Calculated properties

GGA-PBEsol predicts that the Mg-In-Ga compound MgIn₂Ga₂ (P4/mbm, tetragonal) (remark: without LO-TO splitting) has a top optical phonon of 213 cm-1.
HSEsol gives neutral vanadium on the Ti site in Hf₃TiVN₅ (hafnium titanium vanadium nitride) (R3m, rhombohedral) (40 atoms per supercell) (remark: doubtful: the cells may be in different spin or electronic states, so their differences needn't come from the stated change) a net spin moment of the cell of 8.165 μB and a largest spin moment on one atom of 1.814 μB.
r²SCAN gives a (101̄0) slab of Hf-Ga-Bi compound Hf₆GaBi₂ (P6̄2m, hexagonal) (13.1 Å slab) a work function of 3.8 eV.
DSH predicts that a Cd atom occupying an Ag lattice site in Ag₂HgO₄ (silver mercury oxide) (I4₁/a, tetragonal) (site fraction 1/8) (remark: doubtful) has a calculated widest gap near the Fermi level of 1.489 eV and a calculated gap between filled and empty levels of 1.489 eV.
HSE predicts that neutral Al on the Ga site (site 2 of 2) in Ga₄Al₃As₇ (gallium aluminum arsenide) (R3, rhombohedral) (42-atom simulation cell, with respect to the elemental phases) (remark: doubtful: it includes the strain energy of another functional's geometry) has a defect formation energy of -0.3 eV.
r²SCAN predicts that neutral Ni on the Mn site in Mn-Fe-Ni compound Mn₂Fe₅Ni₃ (P2/m, monoclinic) (40 atoms per supercell) has a mean outward shift of the defect site's first shell of neighbours of -0.025 Å and a largest shift of a host atom of 0.084 Å.
LDA gives a (001) slab of Sc₂TiMnSi₂ (scandium titanium manganese silicide) (P4̄m2, tetragonal) (7.0 Å slab) a work function of 3.0 eV.
r²SCAN+SOC gives Bi substituting for V in V3S4 (P63/m) (1 in 12) a density of states within about 0.4 eV of the Fermi level of 0.472 states/eV per atom.
vdW-DF-cx gives a Re atom occupying a Mo lattice site (site 2 of 3) in Nb-V-Mo compound NbVMo₆ (P4/mmm, tetragonal) (site fraction 1/24) (remark: doubtful: it includes the strain energy of another functional's geometry) a substitution energy of -0.2 eV.
HSE predicts that a (100)-oriented zinc tantalate surface (Imm2, orthorhombic) (5.6 Å slab) has a mean distance to the nearest neighbour of 1.844 Å, a distance between the film's outermost nuclei of 4.824 Å and a shortest distance between two atoms of 1.807 Å.
r²SCAN+D3(BJ)-ATM gives a Sc atom occupying an In lattice site in indium(III) antimonide (P3m1, trigonal) (site fraction 1/18) (remark: doubtful: it includes the strain energy of another functional's geometry) a substitution energy of -0.7 eV.
r²SCAN gives a Cd atom occupying an In lattice site in Y-Ru-In compound Y₆RuIn₂ (P31m, trigonal) (site fraction 1/6) a lattice constant a of 8.539 Å, a lattice constant c of 3.960 Å, a mean distance from the doped site to its 9 nearest neighbours of 3.285 Å and a change in volume per atom of -0.243 %.